## C2H7B7P2ICl (P21/c)
r²SCAN results
bulk modulus: 5 GPa

## ZnIn₂SiN₄ (I-42m)
r²SCAN results
bulk modulus: 169 GPa

## SiAsS (P-1)
r2SCAN+rVV10 results
bulk modulus: 24 GPa

## SrAlSiN₃ (Cc)
r²SCAN results
bulk modulus: 172 GPa

## V₂GeN (P6₃/mmc)
r²SCAN results
bulk modulus: 160 GPa

## AgMg₂AlSe₄ (Pmn2₁)
r²SCAN results
bulk modulus: 53 GPa

## Mn₃Ir (P6₃/mmc)
r²SCAN results
bulk modulus: 136 GPa

## CsSc(SeO₄)₂ (P-3)
r2SCAN+rVV10 results
bulk modulus: 22 GPa

## ZrTa₂C₃ (P-3m1)
r²SCAN results
bulk modulus: 302 GPa

## Sc₂Cr₂TiO₈ (C2/m)
r²SCAN results
bulk modulus: 192 GPa

## ZnTiNb2O8 (P2)
r2SCAN+rVV10 results
bulk modulus: 188 GPa

## A-site-ordered perovskite CaCu₃Ru₄O₁₂
r²SCAN results
bulk modulus: 238 GPa